| crystal | symmetry | method | dω_max/dP [cm-1/GPa] | Grüneisen constant of the highest-frequency vibration | lowest mode Grüneisen parameter γi, excluding modes below 50 cm-1 | bulk modulus (K) [GPa] |
|---|---|---|---|---|---|---|
| hexagonal SnNbS2 | P63/mmc | DFT (r2SCAN) | 4.7 | 0.87 | 0.65 | 78 |